ordered Ge<sub>0.25</sub>Sn<sub>0.75</sub>O (Cm, #8) / rev-vdW-DF2 / mean distance d<sub>avg</sub> of the 4 nearest atoms from the Ge site: 2.205 angstrom
ordered Ge<sub>0.125</sub>Si<sub>0.875</sub>C (Pm, #6) / DFT-r2SCAN / mean distance d<sub>avg</sub> of the 4 nearest atoms from the Ge site: 1.947 angstrom
ordered Ge<sub>0.25</sub>Si<sub>0.75</sub>O<sub>2</sub> (C2, #5), on the lattice of SnSi3O8 / DFT-PBEsol (remark: doubtful) / mean distance d<sub>avg</sub> of the 4 nearest atoms from the Ge site: 1.760 angstrom
GeSi5 (C2/m) / DFT (LDA) / mean distance d<sub>avg</sub> of the 4 nearest atoms from the Ge site: 2.385 angstrom
MgGeO2 (C2/m) / DFT-PBE / mean distance d<sub>avg</sub> of the 4 nearest atoms from the Ge site: 2.262 angstrom
ordered Ge<sub>0.5</sub>Si<sub>0.5</sub>O<sub>2</sub> (P2, #3) / DFT-PBEsol / mean distance d<sub>avg</sub> of the 4 nearest atoms from the Ge site: 1.760 angstrom
Sc<sub>2</sub>GeSiO<sub>7</sub> (Cm, #8) / DFT-PBE / mean distance d<sub>avg</sub> of the 4 nearest atoms from the Ge site: 1.763 angstrom
GeSi2O6 (C2) / DFT-PBE / mean distance d<sub>avg</sub> of the 4 nearest atoms from the Ge site: 1.755 angstrom